compound & symmetry & system & method & remark & length of the most stretched Ti–Ti bond at 12% tensile strain [Å] & length of the most stretched Ti–Ti bond at 15% tensile strain [Å] & length of the most stretched Ti–Ti bond at 18% tensile strain [Å] & length of the most stretched Ti–Ti bond at 21% tensile strain [Å] & length of the most stretched Ti–Ti bond at 24% tensile strain [Å] & length of the most stretched Ti–Ti bond at 27% tensile strain [Å] \\
\hline
titanium monoaluminide (TiAl) & P4/mmm & L10 structure, in uniaxial strain normal to (110), lateral lattice held & r²SCAN & past the first instability in r2SCAN & 3.148 & 3.233 & 3.317 & 3.401 & 3.486 & 3.570 \\